- cubic yttrium oxide (Ia-3), Zr-Ca pair (Zr_Y–Ca_Y), charge +1, spin 1/2, on the Y site with 6 O at a mean 2.28 Å and the Y site with 6 O at a mean 2.28 Å, about C1 symmetry, nucleus: Y with 6 O at 2.17 to 2.54 Å, 2.54 Å from the atom with the most spin: HSE06 hybrid DFT (remark: the isotropic part lacks core polarization) isotropic hyperfine constant a of yttrium-89 8.65 MHz, Y-89 axial HFCC b (A∥ = a_iso + 2b) -2.03 MHz